Simulation summary

## ZnMn2TiO6 (R3)
r²SCANh results
volume per atom: 10 Å3/atom

## cubic Mg2NiCu (Fm-3m, #225)
SCAN results
volume per atom: 14 Å3/atom